| formula | symmetry | system | theory | result | measured |
|---|---|---|---|---|---|
| Ca3 Mg1 O4 | Cmmm | -1.6% uniaxial deformation along [001] | r2SCAN+D3(BJ) | min. optical phonon freq. at Γ (imag. as negative) 164.1 cm^-1; average high-frequency dielectric constant 3.483; n_avg (long-wavelength limit, mean over directions) 1.866 | - |
| Rh5 W1 | P6̄2m | - | r²SCAN | ρλ figure of merit for c-axis transport 5.262 10⁻¹⁶ Ω m² | - |
| NbOClBr2 | C2 | -2.4% uniaxial strain along [100], other dimensions held | rVV10 | min. optical phonon freq. at Γ (imag. as negative) 42.73 cm^-1 | - |
| Ca3 O1 Si1 | Imma | - | BEEF-vdW | min. optical phonon freq. at Γ (imag. as negative) 15.33 cm^-1 | - |
| SrCu2O2 | I41/amd | -1% uniaxial strain along [001] | HSE03 | computed minimum direct energy gap 3.027 eV | SrCu2O2 (I41/amd): band gap 3.2 eV (p-type) |
| Cu2 Mg1 Sr1 Zn2 | P3̄m1 | - | optB88-vdW | enthalpy of formation -0.24 eV atom⁻¹ | - |
| Al3 As1 In1 P3 | R3m | - | r²SCAN | unit cell dimension a 3.982 Å; c lattice constant 39.08 Å; mass per unit volume 3.376 g/cm³; mean NN distance 2.404 Å | - |
| CaF2-type platinum dialuminide | - | -2.4% uniaxial deformation along [111] | HSE06 | min. optical phonon freq. at Γ (imag. as negative) 235.5 cm^-1 | - |